1. Sc3Mg3Zn2 (space group R3m, No. 160): DFT-r2SCAN unscreened plasma energy of free electrons 3.00 eV, least unscreened plasma energy over polarisations 2.79 eV, lowest plasmon 12.63 eV, plasmonic quality −ε1/ε2 at 633 nm 0.12, sunlight absorbed by an opaque piece 42 %, daylight through a 10 nm film 27 %
2. Ni5AlP2 (space group Immm): DFT-r2SCAN unscreened plasma energy of free electrons 4.64 eV, least unscreened plasma energy over polarisations 3.75 eV, lowest plasmon 20.32 eV, plasmonic quality −ε1/ε2 at 633 nm 0.50, sunlight absorbed by an opaque piece 38 %, daylight through a 10 nm film 37 %
3. MgRuSb (space group P4/nmm): DFT-r2SCAN unscreened plasma energy of free electrons 3.68 eV, least unscreened plasma energy over polarisations 2.47 eV, lowest plasmon 0.86 eV, width of clear window above plasmon 0.00 eV, sunlight absorbed by an opaque piece 57 %, daylight through a 10 nm film 36 %
4. Y2NiTe (space group R3m, No. 160): r2SCAN+rVV10 unscreened plasma energy of free electrons 2.30 eV, least unscreened plasma energy over polarisations 2.19 eV, lowest plasmon 14.23 eV, sunlight absorbed by an opaque piece 54 %, daylight through a 10 nm film 42 %, width of hyperbolic range 0.00 eV
5. SrMg2 (space group Fd-3m, No. 227): DFT-r2SCAN unscreened plasma energy of free electrons 4.45 eV, lowest plasmon 9.56 eV, plasmonic quality −ε1/ε2 at 633 nm 2.1, sunlight absorbed by an opaque piece 23 %, daylight through a 10 nm film 53 %, mean interband ε2 from 800 to 2500 nm 36
6. La2Pt3InSi4 (space group P-4m2): DFT-r2SCAN unscreened plasma energy of free electrons 4.51 eV, least unscreened plasma energy over polarisations 2.47 eV, lowest plasmon 15.73 eV, sunlight absorbed by an opaque piece 47 %, daylight through a 10 nm film 29 %, width of hyperbolic range 0.00 eV
7. Rh5CuIn4 (space group P4/mmm, No. 123): DFT-r2SCAN unscreened plasma energy of free electrons 3.82 eV, least unscreened plasma energy over polarisations 3.04 eV, lowest plasmon 12.66 eV, plasmonic quality −ε1/ε2 at 633 nm 0.10, sunlight absorbed by an opaque piece 43 %, daylight through a 10 nm film 27 %
8. Au8InAl2 (space group C2/m, No. 12): DFT-r2SCAN unscreened plasma energy of free electrons 6.41 eV, least unscreened plasma energy over polarisations 5.84 eV, plasmonic quality −ε1/ε2 at 633 nm 1.0, sunlight absorbed by an opaque piece 25 %, daylight through a 10 nm film 25 %, width of hyperbolic range 0.00 eV
9. Sc4GaSnN2 (space group P-6m2, No. 187): DFT-r2SCAN unscreened plasma energy of free electrons 3.90 eV, least unscreened plasma energy over polarisations 1.68 eV, lowest plasmon 13.40 eV, plasmonic quality −ε1/ε2 at 633 nm 0.08, sunlight absorbed by an opaque piece 46 %, daylight through a 10 nm film 35 %
10. Y2ScSnC (space group P4/mmm): DFT-r2SCAN unscreened plasma energy of free electrons 3.00 eV, lowest plasmon 14.20 eV, interband onset 0.57 eV, sunlight absorbed by an opaque piece 55 %, daylight through a 10 nm film 29 %, width of hyperbolic range 0.00 eV
11. Sc5Rh6Sn (space group Immm): DFT-r2SCAN unscreened plasma energy of free electrons 3.15 eV, least unscreened plasma energy over polarisations 3.06 eV, lowest plasmon 12.45 eV, plasmonic quality −ε1/ε2 at 633 nm 0.23, sunlight absorbed by an opaque piece 46 %, daylight through a 10 nm film 40 %
12. Sc4SbN2S (space group P-6m2): DFT-r2SCAN unscreened plasma energy of free electrons 3.82 eV, least unscreened plasma energy over polarisations 1.72 eV, lowest plasmon 15.28 eV, plasmonic quality −ε1/ε2 at 633 nm 0.18, sunlight absorbed by an opaque piece 45 %, daylight through a 10 nm film 46 %
13. Ti4Fe3Ni (space group Pmmm, No. 47): DFT-r2SCAN unscreened plasma energy of free electrons 4.58 eV, least unscreened plasma energy over polarisations 4.20 eV, lowest plasmon 15.65 eV, sunlight absorbed by an opaque piece 44 %, daylight through a 10 nm film 22 %, width of hyperbolic range 0.00 eV
14. ZrCuAl2 (space group R-3m, No. 166): DFT-r2SCAN unscreened plasma energy of free electrons 3.21 eV, least unscreened plasma energy over polarisations 2.79 eV, lowest plasmon 16.28 eV, sunlight absorbed by an opaque piece 44 %, daylight through a 10 nm film 20 %, width of hyperbolic range 0.00 eV
15. Y2NiRu3 (space group R-3m, No. 166): DFT-r2SCAN unscreened plasma energy of free electrons 3.49 eV, least unscreened plasma energy over polarisations 1.75 eV, lowest plasmon 10.27 eV, plasmonic quality −ε1/ε2 at 633 nm 0.39, sunlight absorbed by an opaque piece 32 %, daylight through a 10 nm film 15 %
16. Ru6PdP4 (space group P-6m2): DFT-r2SCAN unscreened plasma energy of free electrons 2.36 eV, least unscreened plasma energy over polarisations 2.16 eV, lowest plasmon 22.89 eV, sunlight absorbed by an opaque piece 43 %, daylight through a 10 nm film 21 %, width of hyperbolic range 0.00 eV